First-principles data

Ti$_3$VRu$_8$Ni$_4$ (I4/mmm, tetragonal) by HSE06 -> formation energy -0.29 eV/atom
Co$_8$Al$_3$B (P422, tetragonal) by PBEsol -> formation energy 0.00 eV/atom
Ca$_2$FeO$_3$Br (P4/nmm, tetragonal), sheet, 1 layer by r2SCAN+D3(BJ) (remark: not the ground state) -> formation energy -2.54 eV/atom
ordered Mg$_{0.5}$Cd$_{0.5}$S (Cm, monoclinic) by revTPSS (remark: doubtful: it includes the strain energy of another functional's geometry) -> formation energy -1.02 eV/atom
CaFePN (P4/nmm, tetragonal) by r2SCAN -> formation energy -1.00 eV/atom
Pt$_3$Ag$_2$ (I4/mmm, tetragonal) by r2SCAN -> formation energy 0.00 eV/atom
Ti$_4$ZnN$_3$ (P6$_3$/mmc, hexagonal) by PET-OMat-S (machine-learned potential) -> formation energy -1.43 eV/atom
ZrTaNbMoS$_8$ (Pmm2, orthorhombic) by rVV10 -> formation energy -1.15 eV/atom
Zn$_2$InAl$_2$ (I4/mmm, tetragonal) by PBEsol -> formation energy 0.07 eV/atom
Hf$_5$RhSb$_2$ (I4/mcm, tetragonal) by GAM (remark: doubtful: it includes the strain energy of another functional's geometry) -> formation energy -0.44 eV/atom
HfTa$_3$Sb$_4$ (R3, rhombohedral) by PET-OMat-S (machine-learned potential) -> formation energy -0.11 eV/atom
NiBi$_4$ (P4/nbm, tetragonal) by PET-OMat-S (machine-learned potential) -> formation energy 0.06 eV/atom
ordered YNi$_4$Si$_{0.5}$Ge$_{0.5}$ (Immm, orthorhombic) by r2SCAN -> formation energy -0.55 eV/atom
LiLuS2 (I41/amd) by MACE-MPA-0 (machine-learned potential) -> formation energy -1.85 eV/atom
LiAgPbMnCl$_6$ (R3, rhombohedral) by PET-OMat-S (machine-learned potential) -> formation energy -1.29 eV/atom
ordered Ba$_{0.5}$Ca$_{1.5}$SnSb$_2$ (C2, monoclinic) by HSE06 (remark: doubtful: it includes the strain energy of another functional's geometry) -> formation energy -0.74 eV/atom